Simulation summary

MgFe5O9 (#2) / r²SCAN+U (remark: the magnetic order is undecided) / largest atomic moment 3.89 μB / lead of parallel spins over the best other order -183 meV per magnetic atom